When SiCl3I adsorbate on Ru/Si-terminated RuSi(110) in the CsCl structure is calculated with rev-vdW-DF2 (remark: this method missed its lab check), the adsorption energy, with more negative values meaning stronger binding is -0.74 eV and the E_form using HCl, SiH4, HI and H2 gases as references is -3.74 eV.

We ran LAK on r2SCAN geometries on an O atom (bonded to 2 Ga and 1 Zn at 1.83 to 1.96 Å) in amorphous 4:2:3 indium-gallium-zinc oxide (melt-quench model no. 2, without defects) (remark: such values missed their lab check; a learned potential made the glass) and found that its nuclear quadrupole coupling constant C_Q of ¹⁷O is 5.31 MHz.